DFT (PBE) predicts that In4Al2P3As3 (space group Pmm2) (-1% biaxial strain in the (001) plane) has a calculated direct gap Eg,dir of 0.451 eV.
DFT (PBEsol) predicts that ordered AlP0.6As0.4 (space group I-4m2) (-2.25% biaxial strain in the (110) plane) has a calculated direct gap Eg,dir of 1.267 eV.